{"formula": "amorphous Ti1O1.71N0.19 on SiGe3", "xc": "dielectric-dependent PBE0", "remark": "a learned potential made the glass; this method failed its lab check", "calculated insulator gap [eV]": 3.911}
{"formula": "amorphous Sr0.6La0.4O1.2 on 4H-SiC", "xc": "dielectric-dependent PBE0", "remark": "a learned potential made the glass", "calculated insulator gap [eV]": 4.453}
{"formula": "Hf0.6Ta0.4O2.2 on Ga2AsP", "xc": "dielectric-dependent PBE0", "remark": "a learned potential made the glass; this method failed its lab check", "calculated insulator gap [eV]": 5.910}
{"formula": "Ga0.5Si0.5O1.5N0.17 on GaN", "xc": "dielectric-dependent PBE0", "remark": "a learned potential made the glass", "calculated insulator gap [eV]": 6.357}
{"formula": "amorphous Zr0.6Al0.4O1.8 on Ge", "xc": "dielectric-dependent PBE0", "remark": "a learned potential made the glass; this method failed its lab check", "calculated insulator gap [eV]": 6.079}
{"formula": "amorphous Y0.6La0.4O1.5 on 4H-SiC", "xc": "dielectric-dependent PBE0", "remark": "a learned potential made the glass", "calculated insulator gap [eV]": 5.336}
{"formula": "Sc0.6Sn0.4O1.7 on GaAs", "xc": "dielectric-dependent PBE0", "remark": "a learned potential made the glass; this method failed its lab check", "calculated insulator gap [eV]": 4.645}
{"formula": "Ga0.9Sc0.1O1.5 on 4H-SiC", "xc": "dielectric-dependent PBE0", "remark": "a learned potential made the glass", "calculated insulator gap [eV]": 4.867}
{"formula": "La0.9Zr0.1O1.13N0.28 on GaN", "xc": "dielectric-dependent PBE0", "remark": "a learned potential made the glass", "calculated insulator gap [eV]": 3.639}
{"formula": "Ti0.5Zr0.5O1.45N0.36 on GaN", "xc": "dielectric-dependent PBE0", "remark": "a learned potential made the glass", "calculated insulator gap [eV]": 3.816}
{"formula": "HfxTi1−xO2 (x = 0.8) on GaN", "xc": "dielectric-dependent PBE0", "remark": "a learned potential made the glass", "calculated insulator gap [eV]": 5.593}
{"formula": "Mg0.8Ta0.2O1.3 on 4H-SiC", "xc": "dielectric-dependent PBE0", "remark": "a learned potential made the glass", "calculated insulator gap [eV]": 6.138}
{"formula": "Ta0.8Sc0.2O2.3 on 4H-SiC", "xc": "dielectric-dependent PBE0", "remark": "a learned potential made the glass", "calculated insulator gap [eV]": 5.717}
{"formula": "Ta2O5 on GaP", "xc": "dielectric-dependent PBE0", "remark": "a learned potential made the glass; this method failed its lab check", "calculated insulator gap [eV]": 5.679}
{"formula": "Al0.6Si0.4O1.24N0.31 on GaN", "xc": "dielectric-dependent PBE0", "remark": "a learned potential made the glass", "calculated insulator gap [eV]": 6.672}
{"formula": "amorphous Ti0.7Ba0.3O1.46N0.16 on GaN", "xc": "dielectric-dependent PBE0", "remark": "a learned potential made the glass", "calculated insulator gap [eV]": 4.652}
{"formula": "amorphous Ca0.9Hf0.1O1.1 on GaN", "xc": "dielectric-dependent PBE0", "remark": "a learned potential made the glass", "calculated insulator gap [eV]": 4.914}
{"formula": "Al2O3 on Ge", "xc": "dielectric-dependent PBE0", "remark": "a learned potential made the glass; this method failed its lab check", "calculated insulator gap [eV]": 7.250}
{"formula": "amorphous Al0.6Si0.4O0.38N0.88 on GaSb", "xc": "dielectric-dependent PBE0", "remark": "a learned potential made the glass; this method failed its lab check", "calculated insulator gap [eV]": 4.969}
{"formula": "CaxZn1−xO (x = 0.9) on Si", "xc": "dielectric-dependent PBE0", "remark": "a learned potential made the glass; this method failed its lab check", "calculated insulator gap [eV]": 4.797}
{"formula": "Zr0.9La0.1O1.19N0.51 on GaN", "xc": "dielectric-dependent PBE0", "remark": "a learned potential made the glass", "calculated insulator gap [eV]": 3.750}
{"formula": "Ga2Zr2O7 on Si", "xc": "dielectric-dependent PBE0", "remark": "a learned potential made the glass; this method failed its lab check", "calculated insulator gap [eV]": 5.648}
{"formula": "La0.7Ta0.3O1.8 on 4H-SiC", "xc": "dielectric-dependent PBE0", "remark": "a learned potential made the glass", "calculated insulator gap [eV]": 5.670}
{"formula": "Ge0.9Hf0.1O1.22N0.52 on 4H-SiC", "xc": "dielectric-dependent PBE0", "remark": "a learned potential made the glass", "calculated insulator gap [eV]": 4.644}
{"formula": "amorphous Hf0.8Si0.2O2 on GaN", "xc": "dielectric-dependent PBE0", "remark": "a learned potential made the glass", "calculated insulator gap [eV]": 6.596}
{"formula": "TaO1.82N0.45 on 1L WS2", "xc": "dielectric-dependent PBE0", "remark": "a learned potential made the glass; this method failed its lab check", "calculated insulator gap [eV]": 4.175}
{"formula": "Si0.8Al0.2O0.76N0.76 on GaN", "xc": "dielectric-dependent PBE0", "remark": "a learned potential made the glass", "calculated insulator gap [eV]": 6.115}
{"formula": "TaO2.14N0.24 on Ga2AsSb", "xc": "dielectric-dependent PBE0", "remark": "a learned potential made the glass; this method failed its lab check", "calculated insulator gap [eV]": 4.782}
{"formula": "BeSiO3 on GaN", "xc": "dielectric-dependent PBE0", "remark": "a learned potential made the glass", "calculated insulator gap [eV]": 8.983}
{"formula": "Hf0.8La0.2O1.9 on Ge", "xc": "dielectric-dependent PBE0", "remark": "a learned potential made the glass; this method failed its lab check", "calculated insulator gap [eV]": 6.224}
{"formula": "SiO1.71N0.19 on GaN", "xc": "dielectric-dependent PBE0", "remark": "a learned potential made the glass", "calculated insulator gap [eV]": 8.546}
{"formula": "ZrO2 on InP", "xc": "dielectric-dependent PBE0", "remark": "a learned potential made the glass; this method failed its lab check", "calculated insulator gap [eV]": 5.448}